DFT results

| formula | space group | case | method | substitution energy [eV] |
|---|---|---|---|---|
| CoAuCuSn3 | P-3m1 | Pd substituting for Cu, 1 in 6 | DFT-r2SCAN | -0.92 |